When rock-salt NaCl (001) (8.4 Å thick) is calculated with PBEsol, the average nearest-neighbor distance ⟨d_NN⟩ is 2.773 Å, the film thickness (nucleus to nucleus) is 5.678 Å and the shortest interatomic distance is 2.748 Å. We ran MACE-MPA-0 (machine-learned potential) on a (100)-oriented surface of titanium niobium oxide TiNbO4 in I-4m2, no. 119 (3.9 Å thick) and found that its surface formation energy is 0.65 J/m2. When zinc-blende SnC (110) (slab thickness 8.9 Å, H-passivated) is calculated with PBE0@PBE, the ionization potential is 5.30 eV. When B3 AlAs (110) (10.1 Å thick) is calculated with HSE06@PBE, the ionization potential is 5.73 eV. Experimentally, AlAs (F-43m) has an ionisation energy of 6 eV.